First-principles data

At the r²SCAN level, Ni5Pt5Y2 [Pmmm] shows an abs(m_spin) on Ni (SOC) of 0.69 μB, an abs(m_spin) on Pt (SOC) of 0.15 μB and a net spin magnetisation including spin-orbit coupling of 3.69 μB per formula unit. At the r²SCAN level, V2CrNiIr2Al2 [P-4m2] shows an abs(m_spin) on V (SOC) of 0.96 μB, an abs(m_spin) on Cr (SOC) of 1.56 μB, an abs(m_spin) on Ni (SOC) of 0.59 μB and a net spin magnetisation including spin-orbit coupling of 0.99 μB per formula unit. At the r²SCAN+U level, AcO4W [C2/c] shows an abs(m_spin) on W (SOC) of 0.38 μB. According to r²SCAN+rVV10, Cu2GaMnTe4 [I-42m] has an abs(m_spin) on Mn (SOC) of 4.19 μB and a net spin magnetisation including spin-orbit coupling of 4.07 μB per formula unit. At the r²SCAN level, Co2TaTi [P4/mmm] shows an abs(m_spin) on Ti (SOC) of 0.16 μB, an abs(m_spin) on Ta (SOC) of 0.16 μB, an abs(m_spin) on Co (SOC) of 1.54 μB and a net spin magnetisation including spin-orbit coupling of 2.83 μB per formula unit. According to r²SCAN, Ga6PaPu [P-6m2] has an abs(m_spin) on Pa (SOC) of 0.40 μB, an abs(m_spin) on Pu (SOC) of 4.72 μB and a net spin magnetisation including spin-orbit coupling of 4.62 μB per formula unit. According to r²SCAN+U, BiNp2O9Rb3 [P-3m1] has an abs(m_spin) on Np (SOC) of 1.03 μB. At the r²SCAN+rVV10 level, Br5Ga2Pu [Fmmm] shows an abs(m_spin) on Pu (SOC) of 4.59 μB.